According to r2SCAN meta-GGA, a neutral Bi vacancy in rhombohedral BiFeO3 (40 atoms per supercell) has a mean outward relaxation of the nearest neighbours around the defect of 0.166 Å and a largest host-atom relaxation distance of 0.360 Å.